At the DFT-r2SCAN level, the Mössbauer signal from 237Np nuclei in monoclinic Na2BaNpCl8 [P2/m] shows an isomer shift against NpAl2 (Np) of -4 mm/s.

At the DFT-r2SCAN level, the Mössbauer signal from 237Np nuclei in cubic Rb2CaNpO6 [Fm-3m] shows an isomer shift against NpAl2 (Np) of -90 mm/s and a quadrupole coupling (Np) of 0.00 mm/s.